Calculated properties

r2SCAN+rVV10 predicts that BeO [P42/mnm] (-1% biaxial strain in the (110) plane) has an energy relative to the unstrained cell of 2.665 meV/atom and a mean in-plane stress, positive in tension of -5.163 GPa. PET-OMAD-S (machine-learned potential) gives In4BiSb2Se [No. 121] (+2% (100) biaxial strain) an energy relative to the unstrained cell of 4.016 meV/atom and a mean in-plane stress, positive in tension of 0.873 GPa.